First-principles data

DFT-HSE06 gives Tl4BaSBr4 [I4/mmm] a calculated E_gap of 2.82 eV.